With MS2, we obtain for monoclinic Ga₃Al₃As₂Sb₄ in Cm (ε_biax = -0.8% in the (100) plane) a directional harmonic mean hole mass ⟨1/m_h*⟩⁻¹ of 0.192 m₀.